With DFT-PBEsol, we obtain for CeBiO2Te (space group P21/m) an avg. NN distance at the Ce site (4 neighbors) of 2.278 Å.